Fdd2 PdF4(010) on P4/nmm BiOCl(001); r2SCAN+rVV10 with HSE06 band edges; valence band discontinuity ΔE$_v$ (positive if higher in PdF$_4$) -1.66 eV; conduction band discontinuity ΔE$_c$ (positive if higher in PdF$_4$) -2.07 eV
P63mc GaN(10-10) on C2/m AlNbO4(001); r2SCAN+rVV10 with HSE06 band edges; valence band discontinuity ΔE$_v$ (positive if higher in GaN) 2.30 eV; conduction band discontinuity ΔE$_c$ (positive if higher in GaN) 0.386 eV
Ti(10$\bar{1}$0)–ZrSe$_2$ monolayer interface; r2SCAN+rVV10 (remark: the sheet didn't stay whole); unrelaxed work of separation W$_{sep}$ 2.99 J m⁻²; monolayer–substrate separation 1.61 Å; contact work function 4.01 eV; vacuum level shift on adding the 2D layer 1.10 eV
MgCl$_2$/GaTe vdW heterojunction; HSE06 with r2SCAN's spin-orbit shift; calculated bandgap of GaTe 2.11 eV; calculated bandgap of MgCl$_2$ 7.44 eV
Hf$_3$AlN(001)/CuGaTe$_2$(103) junction; r2SCAN+rVV10 (remark: this method failed a lab check: work of separation); ideal work of separation 2.06 J m⁻²
TaC(100)/Lu$_2$O$_3$(100) contact; r2SCAN+rVV10 with HSE06 band edges (remark: this method failed a lab check: a barrier's change between two metals on one substrate); n-type Schottky barrier height 1.83 eV; p-type Schottky barrier height 3.88 eV
RbSmO$_2$(0001)/As$_2$Te$_3$(001) stack; r2SCAN+rVV10 with HSE06 band edges (remark: 4f levels left out); valence band discontinuity ΔE$_v$ (positive if higher in RbSmO$_2$) -0.175 eV; conduction band discontinuity ΔE$_c$ (positive if higher in RbSmO$_2$) 4.04 eV
MnAl(201)/CaP(10$\bar{1}$0) junction; r2SCAN+rVV10 (remark: this method failed a lab check: work of separation); ideal work of separation 2.01 J m⁻²